## diamond cubic Si [Fd-3m], interstitial Ca, charge 0, spin 1, about C3v symmetry, nucleus: Si with 4 Si at 2.33 to 2.49 Å and 1 Ca at 2.82 Å, 2.82 Å from the atom with the most spin, mean of 3 alike
PBEsol on HSE06 geometries results
remark: probably depends on the cell's size; rough, as it's sensitive to the k-mesh; the isotropic part lacks core polarization
isotropic hyperfine interaction with the ²⁹Si nucleus: 0.18 MHz
axial component b of the ²⁹Si hyperfine tensor (A∥ = a + 2b): -1.81 MHz

## zinc-blende Si0.5Ge0.5, tin dopant on a germanium site neighboring a silicon vacancy defect, an ordered alloy, charge +1, spin 1/2, about Cs symmetry, nucleus: Si with 4 Ge at 2.39 to 2.40 Å, 2.4 Å from the atom with the most spin, mean of 2 alike
r²SCAN on HSE06 geometries results
remark: sensitive to the k-mesh; the isotropic part lacks core polarization
isotropic hyperfine interaction with the ²⁹Si nucleus: -8.44 MHz
axial component b of the ²⁹Si hyperfine tensor (A∥ = a + 2b): -3.90 MHz

## 4H-carborundum [P63mc], interstitial rhodium, 4H polytype, charge +2, spin 1/2, about Cs symmetry, nucleus: Si with 4 C at 1.85 to 1.94 Å, 2.65 Å from the atom with the most spin
hybrid DFT (HSE06) results
remark: the isotropic part lacks core polarization
isotropic hyperfine interaction with the ²⁹Si nucleus: -18.9 MHz
axial component b of the ²⁹Si hyperfine tensor (A∥ = a + 2b): -1.58 MHz

## β-trisilicon tetranitride [P63/m], osmium dopant on a silicon site, charge -1, spin 1/2, about Cs symmetry, nucleus: Si with 4 N at 1.66 to 1.75 Å, 3.09 Å from the atom with the most spin, mean of 2 alike
r²SCAN on HSE06 geometries results
remark: the isotropic part lacks core polarization
isotropic hyperfine interaction with the ²⁹Si nucleus: -37.0 MHz
axial component b of the ²⁹Si hyperfine tensor (A∥ = a + 2b): -1.88 MHz

## α-quartz silicon(IV) oxide [P3221], boron dopant on a silicon site neighboring a zirconium dopant on a silicon site, charge 0, spin 1/2, about C1 symmetry, nucleus: Si with 4 O at 1.60 to 1.64 Å, 3.01 Å from the atom with the most spin
hybrid DFT (HSE06) results
remark: the isotropic part lacks core polarization
isotropic hyperfine interaction with the ²⁹Si nucleus: 12.7 MHz
axial component b of the ²⁹Si hyperfine tensor (A∥ = a + 2b): -0.63 MHz

## zircon-type hafnium(IV) silicate, fluorine dopant on an oxygen site neighboring an yttrium dopant on a hafnium site, charge -1, spin 1/2, about Cs symmetry, nucleus: Si with 3 O at 1.63 to 1.64 Å and 1 F at 1.95 Å, with the most spin
PBEsol on HSE06 geometries results
remark: this charge is never the stable one; the isotropic part lacks core polarization
isotropic hyperfine interaction with the ²⁹Si nucleus: -603 MHz
axial component b of the ²⁹Si hyperfine tensor (A∥ = a + 2b): -34.9 MHz